First-principles data

compound; space group; case; method; near-Fermi-level density of states (DOS, window half-width ≈ 0.4 eV) [states/eV per atom]; spin polarisation near the Fermi level [%]; total magnetization of the cell [μ_B]; maximum local spin moment [μ_B]
Fe7InN2; Fm-3m; P substituting for N, 1 in 8; PBEsol; 1.075; -38.05; 55.38; 2.918